First-principles data

* Ti2N [P42/mnm], Si migration by the vacancy mechanism, on Ti's site, paired with a vacancy of Ti, rich limits set by the pure elements or spontaneous vacancies, ignoring other compounds: RPBE on r²SCAN geometries (remark: the same calculation in r2SCAN missed its lab check; diffusion in real samples may be far faster) Ti-rich activation energy for diffusion via equilibrium vacancies 5.08 eV, N-rich activation energy for diffusion via equilibrium vacancies 3.31 eV
* copper dialuminide [I4/mcm], Mg diffusion by exchange with a vacancy, Al-site species + V_Al pair, chemical-potential range cut off by elemental precipitation or spontaneous vacancies, stability against other compounds not imposed: r²SCAN (remark: this method missed its lab check; an upper bound; diffusion in real samples may be far faster) Cu-rich activation energy for diffusion via equilibrium vacancies 1.61 eV, Al-rich activation energy for diffusion via equilibrium vacancies 1.85 eV
* nickel monoaluminide [Pm-3m], Si diffusion by exchange with a vacancy, Al-site species + V_Al pair, chemical-potential range cut off by elemental precipitation or spontaneous vacancies, stability against other compounds not imposed: optB86b-vdW on r²SCAN geometries (remark: the same calculation in r2SCAN missed its lab check; an upper bound; diffusion in real samples may be far faster) Ni-rich activation energy for diffusion via equilibrium vacancies 2.47 eV, Al-rich activation energy for diffusion via equilibrium vacancies 3.53 eV
* zirconium diboride [P6/mmm], Zr vacancy diffusion, self-diffusion, μ limits set by elemental reference phases or by vacancy formation energy reaching zero, no competing compounds included: r²SCAN (remark: this method missed its lab check; may not be converged with the cell's size; diffusion in real samples may be far faster) Zr-rich activation energy for diffusion via equilibrium vacancies 11.32 eV, B-rich activation energy for diffusion via equilibrium vacancies 8.12 eV